crystal & functional & remark & surface-diffusion hop rate per path, lowest-barrier direction, 25 °C [s⁻¹] & surface-diffusion hop rate per path, lowest-barrier direction, 100 °C [s⁻¹] & surface-diffusion hop rate per path, lowest-barrier direction, 250 °C [s⁻¹] & surface-diffusion hop rate per path, lowest-barrier direction, 400 °C [s⁻¹] \\
\hline
lone cobalt adatom on a pseudomorphic Ni monolayer film on Ru(0001) & transition-state theory on r²SCAN+rVV10 with PBEsol's prefactor & not checked against measurements; it's partly embedded in the top layer; the added element's arrangement is assumed & 1.6e+09 & 8e+09 & 5e+10 & 1.4e+11 \\
a single Ru adatom on two layers of pseudomorphic Co on Cu(100) & transition-state theory on PBEsol & not checked against measurements; the added element's arrangement is assumed & 0.00061 & 0.88 & 3500 & 340000 \\